Calculated properties

DFT-PBE predicts that the (100) surface of LiCu3 (space group I4/mmm) (5.5 Å film) has a work function φ of 3.95 eV.
DFT-PBE gives a neutral Te-on-Ga antisite in a sheet of GaTe (36-atom cell) a work function φ of 4.48 eV.